Calculated properties

1. Mg<sub>3</sub>HgTe<sub>4</sub> in #215, pressure: 8 GPa: rev-vdW-DF2 average volume per atom 29 A^3/atom
2. LaZrNbO<sub>6</sub> in #149: r2SCAN+D3(BJ)-ATM average volume per atom 14 A^3/atom